First-principles data

When substitutional vanadium on the aluminum site in orthorhombic InAl₂P₃ (Cmc2₁, no. 36) is calculated with derived from HSE06, and from the study of a defect (r2SCAN, against HSE06's band edges), the V acceptor level depth from the VBM or CBM, whichever is closer is 0.50 eV.